DFT results

| Crystal | Space group | Functional | Result |
|---|---|---|---|
| Ca3Sn5 | Cmcm | r2SCAN | ε″ (interband, 0.5 eV) 43; ε″ (interband, 0.75 eV) 45; ε″ (interband, 1 eV) 33; ε″ (interband, 1.25 eV) 32; ε″ (interband, 1.5 eV) 32; ε″ (interband, 2 eV) 29 |
| hexagonal YNi$_{3}$AlB | P6/mmm | r2SCAN | ε″ (interband, 3 eV) 10; ε″ (interband, 5 eV) 7.4 |
| tetragonal ScMg$_{4}$ | I4/mmm | r2SCAN | ε″ (interband, 0.5 eV) 63; ε″ (interband, 0.75 eV) 46; ε″ (interband, 1 eV) 41; ε″ (interband, 1.25 eV) 39; ε″ (interband, 1.5 eV) 38; ε″ (interband, 2 eV) 22 |
| Ce1 Cu2 Ge2 | I4/mmm, no. 139 | r2SCAN | ε″ (interband, 0.5 eV) 41; ε″ (interband, 0.75 eV) 57; ε″ (interband, 1 eV) 35; ε″ (interband, 1.25 eV) 28; ε″ (interband, 1.5 eV) 24; ε″ (interband, 2 eV) 18 |
| orthorhombic PtSb$_{2}$ | Pnnm | r2SCAN | ε″ (interband, 0.5 eV) 11; ε″ (interband, 0.75 eV) 5.3; ε″ (interband, 1 eV) 11; ε″ (interband, 1.25 eV) 17; ε″ (interband, 1.5 eV) 23; ε″ (interband, 2 eV) 28 |
| Cu2Au | I4/mmm | r2SCAN | ε″ (interband, 0.5 eV) 46; ε″ (interband, 0.75 eV) 26; ε″ (interband, 1 eV) 12; ε″ (interband, 1.25 eV) 4.6; ε″ (interband, 1.5 eV) 3.8; ε″ (interband, 2 eV) 7.0 |
| orthorhombic VGaAl | Cmmm | r2SCAN | ε″ (interband, 0.5 eV) 55; ε″ (interband, 0.75 eV) 50; ε″ (interband, 1 eV) 30; ε″ (interband, 1.25 eV) 22; ε″ (interband, 1.5 eV) 22; ε″ (interband, 2 eV) 22 |
| orthorhombic SrCa$_{2}$Pd | Cmcm | r2SCAN | ε″ (interband, 0.5 eV) 74; ε″ (interband, 0.75 eV) 50; ε″ (interband, 1 eV) 31; ε″ (interband, 1.25 eV) 21; ε″ (interband, 1.5 eV) 13; ε″ (interband, 2 eV) 6.2 |
| Sr2Al3Ge | R-3m | r2SCAN | ε″ (interband, 0.5 eV) 45; ε″ (interband, 0.75 eV) 40; ε″ (interband, 1 eV) 48; ε″ (interband, 1.25 eV) 40; ε″ (interband, 1.5 eV) 39; ε″ (interband, 2 eV) 18 |
| Sc2Pd3Zn2 | C2/m | r2SCAN | ε″ (interband, 3 eV) 8.2; ε″ (interband, 5 eV) 11 |
| Ni6BP2 | P-62m | r2SCAN | ε″ (interband, 0.5 eV) 8.9; ε″ (interband, 0.75 eV) 27; ε″ (interband, 1 eV) 32; ε″ (interband, 1.25 eV) 33; ε″ (interband, 1.5 eV) 26; ε″ (interband, 2 eV) 23 |
| hexagonal Ni$_{2}$ZrSb | P6$_{3}$/mmc | r2SCAN | ε″ (interband, 0.5 eV) 11; ε″ (interband, 0.75 eV) 16; ε″ (interband, 1 eV) 32; ε″ (interband, 1.25 eV) 21; ε″ (interband, 1.5 eV) 20; ε″ (interband, 2 eV) 18 |
| tetragonal Ta$_{3}$Sb | P4/mmm | r2SCAN | ε″ (interband, 0.5 eV) 45; ε″ (interband, 0.75 eV) 37; ε″ (interband, 1 eV) 33; ε″ (interband, 1.25 eV) 30; ε″ (interband, 1.5 eV) 31; ε″ (interband, 2 eV) 24 |
| orthorhombic Sc$_{5}$Al$_{2}$Bi$_{2}$ | Cmce | r2SCAN | ε″ (interband, 0.5 eV) 29; ε″ (interband, 0.75 eV) 39; ε″ (interband, 1 eV) 38; ε″ (interband, 1.25 eV) 27; ε″ (interband, 1.5 eV) 19; ε″ (interband, 2 eV) 12 |
| Mo4GaAlC2 | P-6m2 | r2SCAN | ε″ (interband, 3 eV) 20; ε″ (interband, 5 eV) 8.3 |
| Y2InC | P63/mmc | r2SCAN | ε″ (interband, 3 eV) 5.8; ε″ (interband, 5 eV) 8.1 |
| RhS2Br12 | R-3m | r²SCAN+rVV10 | ε″ (interband, 0.5 eV) 5.3; ε″ (interband, 0.75 eV) 2.6; ε″ (interband, 1 eV) 2.0; ε″ (interband, 1.25 eV) 0.40; ε″ (interband, 1.5 eV) 0.65; ε″ (interband, 2 eV) 1.7 |
| orthorhombic Hf$_{4}$Zr$_{3}$In | Immm | r2SCAN | ε″ (interband, 3 eV) 13; ε″ (interband, 5 eV) 7.0 |
| CaAgSi | Imm2 | r2SCAN | ε″ (interband, 3 eV) 19; ε″ (interband, 5 eV) 6.2 |
| rhombohedral Sr$_{3}$YPd$_{8}$ | R3m | r2SCAN | ε″ (interband, 3 eV) 11; ε″ (interband, 5 eV) 5.8 |
| tetragonal TiNbCu$_{2}$Ge$_{4}$ | P4mm | r2SCAN | ε″ (interband, 3 eV) 20; ε″ (interband, 5 eV) 13 |
| cubic BaAg$_{4}$F$_{12}$ | Im$\bar{3}$m | r2SCAN | ε″ (interband, 0.5 eV) 8.5; ε″ (interband, 0.75 eV) 10; ε″ (interband, 1 eV) 8.7; ε″ (interband, 1.25 eV) 7.0; ε″ (interband, 1.5 eV) 5.7; ε″ (interband, 2 eV) 1.1 |
| La2Pd4Sn3 | Cmce | r2SCAN | ε″ (interband, 3 eV) 10; ε″ (interband, 5 eV) 9.0 |
| LaPdZnSi2 | I-4m2 | r2SCAN | ε″ (interband, 3 eV) 16; ε″ (interband, 5 eV) 8.9 |
| tetragonal NbVSn | I4mm | r2SCAN | ε″ (interband, 3 eV) 21; ε″ (interband, 5 eV) 12 |
| tetragonal CeRhC$_{2}$ | P4$_{3}$ | r2SCAN | ε″ (interband, 3 eV) 13; ε″ (interband, 5 eV) 6.3 |
| Hf2TaNb5 | I4/mmm | r2SCAN | ε″ (interband, 0.5 eV) 81; ε″ (interband, 0.75 eV) 40; ε″ (interband, 1 eV) 36; ε″ (interband, 1.25 eV) 27; ε″ (interband, 1.5 eV) 22; ε″ (interband, 2 eV) 11 |
| orthorhombic La$_{2}$Ag$_{3}$Ga$_{5}$ | Ibam | r2SCAN | ε″ (interband, 3 eV) 13; ε″ (interband, 5 eV) 6.3 |
| tetragonal Mg$_{14}$ZnAl | P4/mmm | r2SCAN | ε″ (interband, 3 eV) 2.7; ε″ (interband, 5 eV) 0.55 |
| Rh5IrPd2 | I4/mmm | r2SCAN | ε″ (interband, 0.5 eV) 274; ε″ (interband, 0.75 eV) 142; ε″ (interband, 1 eV) 79; ε″ (interband, 1.25 eV) 51; ε″ (interband, 1.5 eV) 41; ε″ (interband, 2 eV) 27 |
| trigonal Sc$_{3}$P$_{2}$Te | P$\bar{3}$m1 | r2SCAN | ε″ (interband, 0.5 eV) 0.55; ε″ (interband, 0.75 eV) 1.9; ε″ (interband, 1 eV) 13; ε″ (interband, 1.25 eV) 17; ε″ (interband, 1.5 eV) 9.7; ε″ (interband, 2 eV) 7.1 |
| orthorhombic CoNiGa$_{2}$ | Cmcm | r2SCAN | ε″ (interband, 3 eV) 10; ε″ (interband, 5 eV) 10 |